First-principles data

Compound & Symmetry & Method & Bare plasma frequency from the r2SCAN functional, after any correction for spin-orbit effects [eV] \\
\hline
monoclinic LaPtCuSn2 & P2_1/m & the bands' velocities (r2SCAN, with PBEsol's spin-orbit correction) & 4.66 \\